DFT results

DD-PBE0 on HSE06 geometries predicts that strontium substituting for hafnium adjacent to a hydrogen interstitial defect in monoclinic HfO2 in P2_1/c (charge 0, spin 1/2, about C1 symmetry, nucleus: O with 1 O at 2.08 Å and 4 Hf at 2.18 to 2.44 Å, 2.08 Å from the atom with the most spin) (remark: this charge is never the stable one) has an isotropic part of the ¹⁷O hyperfine tensor of -78.8 MHz, an anisotropic ¹⁷O hyperfine coupling constant b (A∥ = a + 2b) of -66.9 MHz, a ¹⁷O quadrupole coupling constant of -6.32 MHz and an atomic spin population (Voronoi partitioning) of 0.409 electrons. r2SCAN on HSE06 geometries predicts that gallium substituting for aluminum adjacent to a vacancy on the oxygen sublattice in theta-Al2O3 in C2/m (charge +1, spin 1/2, on the Al site with 4 O at a mean 1.77 Å and the O site with 3 Al at a mean 1.83 Å, about Cs symmetry, nucleus: O with 3 Al at 1.75 to 1.89 Å, 3.12 Å from the atom with the most spin, mean of 2 alike) (remark: this charge is never the stable one; in a test radical the isotropic part was over 25% off the all-electron value) has an isotropic part of the ¹⁷O hyperfine tensor of -10.6 MHz and an anisotropic ¹⁷O hyperfine coupling constant b (A∥ = a + 2b) of -3.10 MHz.